Simulation summary

| Formula | Space group | Case | Functional | Remark | Surface formation energy [J m⁻²] |
|---|---|---|---|---|---|
| HfPtGe2 | Pmn21 | (010) face, 11.7 Å thick | DFT-LDA | doubtful: it includes the strain energy of another functional's geometry | 1.6 |
| c-boron arsenide | - | (110) face, 16.9 Å thick | PBE+D3(BJ) | doubtful: it includes the strain energy of another functional's geometry | 1.9 |
| fluorite-type lanthanum dihydride | Fm-3m | (110) face, 9.9 Å thick | DFT (r2SCAN) | doubtful: it includes the strain energy of another functional's geometry | 0.9 |
| Cs2TiCl3Br3 | R3m | (11-20) surface, 14.8 Å film | r2SCAN+rVV10 | - | 0.2 |